DFT results

When the initial uptake of MoCl5 after the inhibitor trimethoxy(phenyl)silane (100 Pa; a layer with a one-molecule gap in each cell wherever it stays) on Mo(110) (clean) vs. a-SiO2 (4.1 OH nm⁻²) (under 10 Pa of precursor) is calculated with transition-state theory on r²SCAN+rVV10 (no better than guessing on published processes) (remark: this method missed its lab check on sticking probabilities; first steps on ideal surfaces, not a film's selectivity; one patch of a glass that a learned potential made; the slab has a lower form; this approach missed its lab check on selectivity; uptake on Mo(110) may be too high; uptake on SiO2 may be too low), the log10 of the uptake rate on Mo(110) over that on SiO2 (250 °C) is 1.0, the log10 of the uptake rate on Mo(110) over that on SiO2 (400 °C) is 1.8 and the log10 of the uptake rate on Mo(110) over that on SiO2 (550 °C) is 2.2.